DFT results

According to r2SCAN, a Ga atom (bonded to 4 O; 3.85 Å from the defect) at an O vacancy holding one H (charge -1; as H on metal; the missing O was bonded to 2 In and 1 Ga; nearest metals Ga at 1.5 Å, In at 1.8 Å, In at 2.3 Å, Zn at 3.1 Å and Zn at 3.2 Å) in a-InGaZnO4 obtained at a quenching rate of 3 K ps⁻¹ (remark: not checked against measurements; a learned potential made the glass; it may ionize in a larger cell; metals trap two of the electrons, and in HSE06 such forms are almost never as stable as charge +1; without the cell's charged background, about 0.2 eV higher per unit of positive charge; with the core hole its sign may differ) has an initial-state contribution to the Ga 1s binding energy shift from the average over Ga atoms in the defect-free film of -0.01 eV and a Ga 1s BE shift (initial state only, same atom, defective minus pristine) of -0.23 eV. According to r2SCAN, a Ga atom (bonded to 4 O; 3.45 Å from the defect) at an O vacancy holding one H (charge -1; as H on metal; the missing O was bonded to 3 Ga; nearest metals Ga at 1.1 Å, Ga at 1.6 Å, Ga at 2.5 Å, Ga at 3.1 Å and Ga at 3.4 Å) in amorphous Ga2O3 (remark: not checked against measurements; a learned potential made the glass; metals trap two of the electrons, and in HSE06 such forms are almost never as stable as charge +1; without the cell's charged background, about 0.2 eV higher per unit of positive charge; with the core hole its sign may differ) has an initial-state contribution to the Ga 1s binding energy shift from the average over Ga atoms in the defect-free film of -0.24 eV and a Ga 1s BE shift (initial state only, same atom, defective minus pristine) of -0.14 eV.